Calculated properties

1. Ac4Se3SBr4 [I-42m, no. 121]: PBEsol shear modulus (Hill average) 14.54 GPa, Young's modulus (Hill average) 39.53 GPa, highest zone-centre vibration of the computed cell 227.8 cm⁻¹, energy of mixing from AcSBr and AcSeBr in the P4/nmm structure 3.750 meV/atom, Poisson's ratio (Hill average) 0.359, longitudinal speed of sound in a polycrystal 3.217 km/s
2. Ca2La4In2SO [I4/mmm]: MACE-MPA-0 (machine-learned potential) shear modulus (Hill average) 26.55 GPa, Young's modulus (Hill average) 68.10 GPa, highest zone-centre vibration of the computed cell 303.7 cm⁻¹, Poisson's ratio (Hill average) 0.283, longitudinal speed of sound in a polycrystal 4.054 km/s, transverse speed of sound in a polycrystal 2.232 km/s
3. La2Rh3Ni [R-3m, no. 166]: MACE-MPA-0 (machine-learned potential) shear modulus (Hill average) 32.87 GPa, Young's modulus (Hill average) 90.49 GPa, elastic constant C11 173.1 GPa, elastic constant C12 99.24 GPa, elastic constant C13 92.39 GPa, elastic constant C33 185.1 GPa
4. BaCaAu2Ag2 [P-3m1, no. 164]: SevenNet-l3i5 (machine-learned potential) shear modulus (Hill average) 13.75 GPa, Young's modulus (Hill average) 37.63 GPa, elastic constant C11 88.05 GPa, elastic constant C12 59.43 GPa, elastic constant C13 26.22 GPa, elastic constant C33 55.35 GPa
5. Ga2AlP2Sb [P3m1, no. 156]: PBEsol shear modulus (Hill average) 38.72 GPa, Young's modulus (Hill average) 98.18 GPa, elastic constant C11 126.6 GPa, elastic constant C12 46.57 GPa, elastic constant C13 36.38 GPa, elastic constant C33 142.6 GPa
6. WMoRu2 [Pmmm, no. 47]: PET-OMat-S (machine-learned potential) shear modulus (Hill average) 112.8 GPa, Young's modulus (Hill average) 297.8 GPa, Poisson's ratio (Hill average) 0.320, longitudinal speed of sound in a polycrystal 5.638 km/s, transverse speed of sound in a polycrystal 2.900 km/s, elastic Debye temperature 392.8 K
7. Ge4SSeTe2 [R3m, no. 160]: MACE-MPA-0 (machine-learned potential) shear modulus (Hill average) 8.77 GPa, Young's modulus (Hill average) 23.84 GPa, elastic constant C11 77.23 GPa, elastic constant C12 25.69 GPa, elastic constant C13 22.51 GPa, elastic constant C33 21.21 GPa
8. Sn2TeSe6 [P-31m, no. 162]: PET-OMat-S+D3(BJ) (machine-learned potential) shear modulus (Hill average) 16.08 GPa, Young's modulus (Hill average) 41.55 GPa, elastic constant C11 88.00 GPa, elastic constant C12 28.01 GPa, elastic constant C13 20.04 GPa, elastic constant C33 30.85 GPa